DFT results

Within r2SCAN meta-GGA, Na2PbO2 (C2/c) (remark: doubtful) is found to have a harmonic mean of the directional hole effective masses of 5.501 m_0.
AlGaO3 (R-3) (biaxially strained by +3% in the (0001) plane, cell otherwise fixed) was studied in DFT-LDA, where its harmonic mean of the directional hole effective masses equals 1.570 m_0.
Within DFT (PBEsol), CsBiNb2O7 (P4/mmm) is found to have a harmonic mean of the directional hole effective masses of 1.076 m_0.
PbHgSe2 (P3m1) was studied in r2SCAN meta-GGA, where its harmonic mean of the directional hole effective masses equals 0.580 m_0.
Within DFT-LDA, 1T-HfS2 (P-3m1) (ε_biax = -3% in the (0001) plane) is found to have a harmonic mean of the directional hole effective masses of 0.307 m_0, a strain energy E_s of 22.94 meV/atom and a mean biaxial stress (tension positive) of -5.969 GPa.
Within DFT (PBEsol), YScTa2O8 (P2) (ε_biax = +1.5% in the (001) plane) (remark: doubtful) is found to have a harmonic mean of the directional hole effective masses of 2.696 m_0.
A two-dimensional structure of Sn2Ge2P2IBr (biaxial strain ε_∥ = +1.5%) was studied in DFT (PBE) (remark: doubtful), where its harmonic mean of the directional hole effective masses equals 1.099 m_0.
Al4Se3S (P3m1) (ε_biax = -1.5% in the (0001) plane) was studied in revPBE+D3(BJ), where its harmonic mean of the directional hole effective masses equals 0.439 m_0, its strain energy E_s equals 4.443 meV/atom and its mean biaxial stress (tension positive) equals -1.938 GPa.
Within DFT (PBEsol), KInP2S7 (C2) (biaxially strained by +3% in the (010) plane, cell otherwise fixed) (remark: doubtful) is found to have a harmonic mean of the directional hole effective masses of 1.267 m_0.
Within DFT-LDA, Ga3InP4 (R3m) is found to have a harmonic mean of the directional hole effective masses of 0.210 m_0.
Within DFT (PBEsol), TiGeO4 (Pmn21) is found to have a harmonic mean of the directional hole effective masses of 1.661 m_0.
A two-dimensional structure of W2Se3S (+3% uniaxial strain along the shortest lattice vector, other dimensions fixed) was studied in DFT (PBE), where its harmonic mean of the directional hole effective masses equals 0.415 m_0, its strain energy E_s equals 9.948 meV/atom and its uniaxial membrane stress (negative in compression) equals 3.336 N/m.
BaCaHf2O6 (I4mm) was studied in mBJ (remark: doubtful), where its harmonic mean of the directional hole effective masses equals 1.711 m_0.
Within TASK, LaSi2NbO8 (I-4m2) (remark: doubtful) is found to have a harmonic mean of the directional hole effective masses of 1.188 m_0.
W3MoO12 (P4mm) (at 16 GPa) was studied in DFT-LDA (remark: doubtful: the gap is so narrow that the bands may be inverted), where its harmonic mean of the directional hole effective masses equals 1.546 m_0.
Within DFT (PBEsol), Sn2HfZrO6 (R3m) is found to have a harmonic mean of the directional hole effective masses of 0.852 m_0.
Within revPBE, GeSiO4 (Fmmm) (remark: doubtful) is found to have a harmonic mean of the directional hole effective masses of 1.602 m_0.
Within DFT-LDA, CdInAlO4 (R3m) (ε_biax = +0.75% in the (0001) plane) (remark: doubtful) is found to have a harmonic mean of the directional hole effective masses of 2.663 m_0.
Within DFT (PBEsol), geikielite (MgTiO3) (R-3) (at 2.5 GPa) (remark: doubtful) is found to have a harmonic mean of the directional hole effective masses of 2.438 m_0.
Li8PbO6 (R-3) (-1.6% uniaxial strain along [0001]) was studied in DFT (PBE) (remark: doubtful), where its harmonic mean of the directional hole effective masses equals 2.277 m_0.
Within r2SCAN meta-GGA, BiTeF (P63mc) is found to have a harmonic mean of the directional hole effective masses of 0.414 m_0.
InTe (P-6m2) (-1.5% biaxial strain in the (0001) plane) was studied in r2SCAN meta-GGA, where its harmonic mean of the directional hole effective masses equals 0.198 m_0. Measurements on unstrained InTe (tetragonal, I4/mcm) find a hole mass of 0.26 m_e.
SiGe (P3m1) (+2.25% [1-100]/[0001] shear strain) was studied in DFT (PBEsol) (remark: doubtful: the gap is so narrow that the bands may be inverted), where its harmonic mean of the directional hole effective masses equals 0.135 m_0.
PbAl2HfO6 (P4/mmm) was studied in SCAN (remark: doubtful), where its harmonic mean of the directional hole effective masses equals 0.471 m_0.